Computed values

| formula | space group | method | result |
|---|---|---|---|
| perovskite potassium magnesium hydride(100) surface | - | DFT-r2SCAN | surface energy per unit area 0.5 J/m^2 |
| Mg3IrO6 (magnesium iridium oxide) | #14 | DFT-r2SCAN | max. atomic moment 1.10 μ_B; magnetization 0.00 T; ferromagnetic stabilization energy relative to the lowest competing magnetic order -74 meV per magnetic atom |